Task: estimate the r²SCAN on HSE06 geometries result for a vacancy of As in zinc-blende GaAs (F-43m) (charge 0, spin 1/2, about Cs symmetry, nucleus: As with 4 Ga at 2.45 to 2.49 Å, 2.49 Å from the atom with the most spin) (remark: this charge is never the stable one).
Answer: C_Q(⁷⁵As) 23.1 MHz and Voronoi spin population of the atom 0.050 electrons